Calculated properties

Q: What does r2SCAN give for CaLa2HfP4 [P2/m]?
A: The bulk modulus K is 83 GPa.

Q: What does r2SCAN give for Cs2Ca3F8 [C2/m]?
A: The heat of formation is -3.8 eV atom⁻¹.

Q: What does r2SCAN+rVV10 give for Na3LaNd2Te6 [C2/m]?
A: The m*_DOS (electrons) is 1.2 m_0, the conduction band effective density of states Nc at 300 K is 3.2e+19 cm⁻³, the energy separation to the next conduction band is 0.26 eV, the hole effective mass is 0.87 m_0, the valence-band density-of-states effective mass is 2.2 m_0 and the effective DOS Nv (T = 300 K) is 8e+19 cm⁻³.

Task: estimate the r2SCAN result for AcB3O6 [Ibam, No. 72].
Answer: effective mass of electrons 0.58 m_0

Q: What does r2SCAN give for KH3Cl4 [R-3c, No. 167]?
A: The average Bader volume of K is 22.3 Å³, the average Bader volume of H is 3.3 Å³ and the average Bader volume of Cl is 34.5 Å³.

Q: What does r2SCAN give for B2 AuTm?
A: The volume-normalized absorption cross section of a small nanosphere in water (400–700 nm) is 33 μm²/μm³ and the volume-normalized absorption cross section of a small nanosphere in water (700–1350 nm) is 3.8 μm²/μm³.

Q: What does r2SCAN give for RhNi3Sr2Ge4 [P-4m2, No. 115]?
A: The bulk modulus (K) is 96.0 GPa.

Q: What does r2SCAN give for LaPt2CuZn [I-4m2]?
A: The mean atomic volume is 19 Å^3/atom.

Q: What does r2SCAN give for PbPd2Tb2 [P4/mbm, No. 127]?
A: The shear elastic modulus is 32.5 GPa, the E is 87.0 GPa, the Poisson's ratio is 0.34, the mass per unit volume is 10.9 g/cc, the bulk modulus (K) is 91.1 GPa and the universal elastic anisotropy (AU) is 0.05.

Q: What does r2SCAN give for W3CrB3 [Cmcm]?
A: The reflectivity (450 nm) is 50 %, the reflectivity (550 nm) is 53 %, the reflectivity (633 nm) is 60 % and the reflectivity (650 nm) is 62 %.

Task: estimate the r2SCAN result for RhCaK2O4 [P2/m, No. 10].
Answer: average Bader volume of K 17.1 Å³, average Bader volume of Ca 11.2 Å³, average Bader volume of Rh 12.3 Å³ and average Bader volume of O 13.4 Å³

Q: What does r2SCAN shifted to the HSE06 gap give for ZnMg6CaO8 [P4/mmm, No. 123]?
A: The long-wavelength refractive index is 1.77, the clamped-ion dielectric permittivity ε(∞) is 3.13, the RI at 589 nm is 1.79, the long-wavelength birefringence is 0.016, the 589 nm birefringence is 0.018 and the Abbe number is 51.